Calculated properties

Within rev-vdW-DF2, SiH2Cl2 adsorbed on bare Pt(111) (coverage 0.94 per nm², reacted: split into SiCl2 (on Pt) and 2 × H (on Pt), 2 Si-H bonds opened) is found to have a shortest bond from adsorbate Si to surface Pt of 2.30 Å.